Crystal  Functional  Shear modulus [GPa]  Young's modulus [GPa]  Poisson ratio  Density [g/cm³]  Hydrostatic bulk modulus [GPa]  Universal anisotropy index  measured
cryolithionite (Na3Li3Al2F12)  r2SCAN  30.4  76.4  0.26  2.83  52.9  0.00  density 2.77 g/cm³ (cryolithionite, garnet type, suspension)